DFT results

Q: What does r2SCAN+rVV10 give for Ba/Nb co-substituted HfO2 (monoclinic, P21/c) with cation fractions of 6.25% and 12.5%, respectively (zero stress, one Hf26Nb4Ba2O64 special quasirandom structure (SQS))?
A: The effective coordination number of Nb is 6.2, the mean bond length of Nb is 2.029 Å, the effective coordination number of Hf is 6.6, the mean bond length of Hf is 2.125 Å, the effective coordination number of Ba is 6.7 and the mean bond length of Ba is 2.492 Å.

Task: estimate the r2SCAN+rVV10 result for Ca/Nb co-substituted HfO2 (monoclinic, P21/c) with cation fractions of 6.25% and 12.5%, respectively (zero stress, one Hf26Nb4Ca2O64 special quasirandom structure (SQS)).
Answer: effective coordination number of Nb 6.2, mean bond length of Nb 2.029 Å, effective coordination number of Hf 6.7, mean bond length of Hf 2.125 Å, effective coordination number of Ca 6.8 and mean bond length of Ca 2.284 Å